{"compound": "regular Hf-O bond near the a-HfO2/a-InGa3Zn2O8 interface", "system": "3.0 Å into the amorphous HfO2 from interface 1, total charge 0, reaction: Hf-O + H2 → Hf-H + H-O", "method": "r2SCAN+rVV10", "remark": "one path at one site in one model; the products have a lower arrangement; not checked against measurements", "E_TS − E_FS [eV]": 0.26}
{"compound": "a-Ga-Zn-O (cation ratio Ga:Zn = 5:1)", "system": "O atom (bonded to 3 Ga; to 4 Ga without the defect; 3.34 Å from the defect) at an O vacancy holding one H (charge +1; as H on metal; the missing O was bonded to 2 Ga and 1 Zn; nearest metals Ga at 1.9 Å, Ga at 2.0 Å, Ga at 3.2 Å, Ga at 3.3 Å and Zn at 3.5 Å)", "method": "LAK on r2SCAN geometries", "remark": "such values missed their lab check; a learned potential made the glass", "¹⁷O quadrupolar coupling constant C_Q [MHz]": -3.14}
{"compound": "sandwich of non-crystalline HfO2 between tungsten (110) slabs enriched in oxygen by 6.2 atoms per nm²", "system": "W atom (bonded to 3 O at 2.06 to 2.27 Å and 5 W at 2.65 to 3.13 Å; in the electrode's outer plane) in a stack", "method": "r2SCAN ΔSCF", "remark": "atoms' shifts narrowly missed their lab check; one small model of the interface; the stack has a lower, rebuilt form", "BE(W 4f7/2) from the Fermi level after calibration against a single measured line [eV]": 31.59, "shift in W 4f binding energy from its average over the electrode's interior tungsten atoms [eV]": 0.52}
{"compound": "Ti(OMe)4 adsorbed on fluorinated α-Al2O3(0001), with 15.3 bridging F per nm²", "system": "adsorbed as the whole molecule, 0.73 per square nanometre", "method": "r2SCAN+rVV10", "nearest nonbonded approach of adsorbate Ti to surface F [Å]": 3.23, "largest adsorption-induced change in Ti-O bond length [Å]": 0.021}
{"compound": "rhombohedral AlLaO3", "space_group": "#167", "system": "Va_O, most stable configuration of each charge state", "method": "r²SCAN", "remark": "rough, as the host's stress is far from linear; not checked against measurements", "relaxation volume at charge +1, Fermi level at the top of the valence band [Å^3]": -0.7, "relaxation volume in charge state +1 with the Fermi level at the conduction band minimum [Å^3]": -1.7}
{"compound": "Mo(110) (clean surface)", "system": "reaction MoO2(acac)2 → MoO(acac)2* + O* (MoO2(acac)2 = bis(acetylacetonato)dioxomolybdenum) at a full inhibitor layer of aniline (bound by aniline → C6H6N* + ½ H2; 2.6 per nm²), cell footprint 1.54 nm²", "method": "optB88-vdW//r2SCAN+rVV10", "remark": "not checked against measurements", "ΔE, separated reactants → adsorbed products [eV]": -1.72}
{"compound": "Al0.67Sc0.33N (wurtzite), B content 16.7% of cation sites", "system": "(0001) epitaxial film, biaxial strain of -2%, alloy modelled by one Al24Sc16B8N48 SQS, spatially uniform P reversal passing through hexagonal BN-like layers", "method": "DFT-LDA", "remark": "not checked against measurements", "ferroelectric switching energy barrier [meV per formula unit]": 266.3, "relative energy of the reversed state (initial state = 0, dopants not redistributed) [meV per formula unit]": 33.1}
{"compound": "dissociation of adsorbed Ta(CH3OH)(CH3O)(NH) to adsorbed Ta(CH3O)(NH) and CH3OH on N-terminated ε-TaN(10-11)", "method": "rev-vdW-DF2", "remark": "this method missed its lab check", "activation energy (E_a) relative to the adsorbed reactant state [eV]": 0.61}
{"compound": "the gas-phase abstraction InCl3 + SiH3 → InCl2 + SiH3Cl", "method": "ωB97X-D3(BJ)", "distance between the In and Cl atoms of the reacting bond in the first reactant [Å]": 2.28, "In–Cl Mayer bond order in the first reactant (reacting bond)": 1.06, "In partial charge in the first reactant (Hirshfeld scheme) [e]": 0.67}
{"compound": "antipolar o-ZrO2 (211) film (Pbca, freestanding, 3 cation layers thick)", "system": "indices in the a, b, c = 10.1, 5.3, 5.1 Å setting, adsorbate-free", "method": "r2SCAN+rVV10", "remark": "not checked against measurements", "separation of cation layers 1 and 2 (layer 1 outermost, mean of the two faces) [Å]": 2.971}
{"compound": "amorphous InGaZnO4 (cooled at 3 K/ps)", "system": "H atom (neighbours In at 1.77 Å (which has 5 O), In at 2.03 Å (5 O); nearest O at 2.36 and 2.52 Å) at an O vacancy holding one H (charge -1; as H on metal; the missing O was bonded to 2 In and 1 Ga; nearest metals Ga at 1.7 Å, In at 1.8 Å, In at 2.2 Å, Ga at 3.3 Å and Zn at 3.5 Å)", "method": "LAK on r2SCAN geometries", "remark": "such values missed their lab check, which had only other elements; a learned potential made the glass; it may ionize in a larger cell; metals trap two of the electrons, and in HSE06 such forms are almost never as stable as charge +1", "²H NMR quadrupolar coupling parameter C_Q [MHz]": 0.060, "EFG asymmetry parameter η": 0.43}
{"compound": "aqueous cleavage of the Si-Sb bond of SiH2(OH)-SbH2 (a cluster model of antimony-doped silicon) by OH⁻", "system": "associative attack at 1 molar etchant, with 3 more water molecules included explicitly", "method": "LC-ωPBE-D3(BJ)/SMD//B3LYP-D4", "remark": "this method missed its lab check; the change with temperature is unreliable", "base-10 logarithm of the per-bond Eyring rate in s⁻¹ at 80 °C and an etchant concentration of 1 mol L⁻¹": 4.5}
{"compound": "(101)-oriented α-cristobalite SiO2 with a single-silanol surface concentration of 4.9 × 10¹⁴ cm⁻²", "system": "surface O atom (bonded to H and Si, and to Ga of the adsorbate; donating an H bond to O; 0.2 Å below the adsorbate-free surface's top heavy atom) beside intact adsorbed GaMe3, coverage = 0.61/nm2", "method": "r2SCAN+rVV10", "bond length d(O-H) [Å]": 0.97, "bond length d(O-Si) [Å]": 1.65, "substrate–adsorbate bond distance d(O–Ga) [Å]": 2.26, "H-to-acceptor separation in the H bond donated to oxygen [Å]": 2.26}
{"compound": "Mo2N", "space_group": "I41/amd", "system": "randomly placed O atoms on N sites, 3.1 per 100 lattice sites, or 9% of the N sites", "method": "GGA-PBEsol", "remark": "the perfect host distorts too; even the perfect host changes shape in PBEsol, so it may not keep this structure", "typical d_NN(O–O) [Å]": 4.77, "typical interatomic distance from oxygen to the closest nitrogen atom [Å]": 2.75, "typical interatomic distance from oxygen to the closest molybdenum atom [Å]": 2.12, "typical d_NN(N–N) [Å]": 2.79, "typical interatomic distance from nitrogen to the closest molybdenum atom [Å]": 2.09, "typical d_NN(Mo–Mo) [Å]": 2.73}
{"compound": "hydrogenated amorphous silicon carbonitride (SiCN:H) with 39% H (modelled as Si36N22C28H54)", "system": "reaction Si-CH3 + HF → Si-F + CH4 of one molecule with one Si-CH3 bond, at one 1.87 Å bond picked as typical, with the attacked Si bonded to 2 N and 2 C, and the leaving C to 3 H and 1 Si at angles of 107°, 111° and 115° to the bond", "method": "PBE0-D3(BJ) on r2SCAN+rVV10 geometries", "remark": "the same calculation in r2SCAN+rVV10 missed its lab check on reaction energies; the glass is a bond-switching model", "ΔE_r (free gas + empty glass → reacted glass + free gaseous byproduct, < 0 if favorable) [eV]": -1.53}
{"compound": "isolated F⁰–Ar⁰ atom pair", "system": "zero of energy at infinitely separated atoms, lowest electronic state obtained", "method": "scalar-relativistic CCSD(T)", "remark": "not checked against measurements", "pair interaction energy at an interatomic distance of 1.4 Å [eV]": 6.271, "pair interaction energy at an interatomic distance of 1.5 Å [eV]": 4.255, "pair interaction energy at an interatomic distance of 1.6 Å [eV]": 2.841, "pair interaction energy at an interatomic distance of 1.8 Å [eV]": 1.232, "pair interaction energy at an interatomic distance of 2 Å [eV]": 0.524, "pair interaction energy at an interatomic distance of 2.2 Å [eV]": 0.213}